First-principles data

low-density amorphous InGaZnO<sub>4</sub> (4.75 g/cm³) with one O atom replaced by N, charge 0, with N bonded to Ga at 1.88 Å, In at 2.19 Å, In at 2.20 Å by r2SCAN meta-GGA (remark: a learned potential made the glass) -> Bader charge of that N -1.14 e